First-principles data

1. CrCoIr6 (P-6m2): DFT (r2SCAN) Cr magnetic moment -2.08 μ_B, Co magnetic moment 2.18 μ_B
2. monoclinic TlSrFe2Cl8 (C2/m): r2SCAN+U+rVV10 Fe magnetic moment 3.71 μ_B
3. C14 HfFe2 (P63/mmc): DFT (r2SCAN) Hf magnetic moment -0.59 μ_B
4. Ni12PtGe3 (P4/mmm): DFT (r2SCAN) Pt magnetic moment 0.34 μ_B
5. monoclinic RbNaNpCl5 (C2/c): r2SCAN+U Np magnetic moment 3.70 μ_B
6. monoclinic SrCuMnS3 (P21/m): DFT (r2SCAN) Cu magnetic moment -0.09 μ_B, Mn magnetic moment 3.96 μ_B
7. tetragonal Ti5Ga2Si (I4/mcm): DFT (r2SCAN) Ga magnetic moment -0.03 μ_B, Si magnetic moment -0.08 μ_B
8. rhombohedral ScTi6Ge4 (R-3m): DFT (r2SCAN) Ti magnetic moment 0.76 μ_B